Simulation summary

* CaNi₂Ir₃ in P6/mmm: r²SCAN width of hyperbolic range 0.00 eV, mean interband ε2 from 800 to 2500 nm 58
* MgIn₂VO₆ in P1: r²SCAN+U electron mass (at 21° from [110]) 1.7 m_e, electron mass (at 10° from [1−1−1]) 2.0 m_e, electron mass (at 23° from [01−1]) 7.4 m_e